Computed values

Formula; Space group; Functional; Result
LiCuHfSe₃; #11; r2SCAN + spin-orbit coupling; "valence-band spin splitting Δ_v 0.00 meV; coefficient α of the SOC-induced valence-band spin splitting 0.00 eV Å; conduction-band spin splitting Δ_c 0.00 meV; SOC-induced spin-splitting parameter α (conduction band) 0.00 eV Å"
BiFe₂InO₆; #146; r2SCAN+U; E_form -1.63 eV per atom